Computed values

We ran DFT (r2SCAN) on AlIn7As8 (space group F-43m) and found that its electron-phonon contribution to the band gap temperature coefficient at 300 K (fixed lattice) is -0.20 meV/K, its electron-phonon zero-point renormalization of the band gap (fixed lattice) is -27 meV and its explicit electron-phonon contribution to the Eg shift at 300 K (zero-point plus thermal) is -72 meV. We ran DFT (r2SCAN) on double perovskite Ca2NaIO6 (at T = 300 K) and found that its median mean free path Λ of thermal energy carriers is 21 nm, its median group velocity vg of the heat carriers is 3.2 km s⁻¹ and its median τ of heat-carrying phonons is 5.4 ps.